At the r2SCAN+rVV10 level, a neutral vacant Hg site in rhombohedral HgMnO$_{3}$ (R-3) (40-atom cell) shows a total spin moment m$_{s}$ of the cell of 1.992 μB and a largest local magnetic moment (spin contribution) of 2.608 μB. According to PBEsol+SOC, a neutral vacant S site (site 1 of 3) in trigonal Zr$_{2}$TiS$_{6}$ (P-3m1) (36-atom cell) (remark: doubtful: the moment doesn't fit the electron count, so bands are partly filled on this k-mesh) has a total spin moment m$_{s}$ of the cell of 1.81 μB, a largest local magnetic moment (spin contribution) of 0.493 μB and a max. abs. orbital moment on a single atom of 0.009 μB. According to rev-vdW-DF2, a Pd dopant on a Te site (6-fold site) in rhombohedral Te$_{4}$O$_{9}$ (R-3) (1 in 8) has a total spin moment m$_{s}$ of the cell of 1.995 μB and a largest local magnetic moment (spin contribution) of 0.302 μB. At the r2SCAN+D3(BJ) level, a S dopant on a Br site in rhombohedral RhTe$_{6}$Br$_{3}$ (R-3c) (1 in 12) shows a total spin moment m$_{s}$ of the cell of 1 μB and a largest local magnetic moment (spin contribution) of 0.121 μB. According to r2SCAN+rVV10, a neutral Zn antisite on the Fe site in tetragonal Y$_{4}$FeZn$_{3}$ (P4/mmm) (32-atom cell) (remark: doubtful) has a total spin moment m$_{s}$ of the cell of 3.912 μB. At the GGA-PBEsol level, a Pd dopant on a Si site (site 6 of 8) in 24R-silicon carbide (12.5% Pd) (remark: doubtful) shows a total spin moment m$_{s}$ of the cell of 0.270 μB and a largest local magnetic moment (spin contribution) of 0.070 μB. At the r2SCAN+rVV10 level, a Re dopant on a Fe site in orthorhombic K$_{2}$FeC$_{4}$O$_{4}$ (Fddd) (1 in 4) shows a total spin moment m$_{s}$ of the cell of 1 μB and a largest local magnetic moment (spin contribution) of 0.042 μB. According to r²SCAN, a neutral Al-on-As antisite in InAl4AsSb4 (R3m) (70-atom cell) (remark: doubtful: the moment doesn't fit the electron count, so bands are partly filled on this k-mesh) has a total spin moment m$_{s}$ of the cell of 1 μB and a largest local magnetic moment (spin contribution) of 0.176 μB.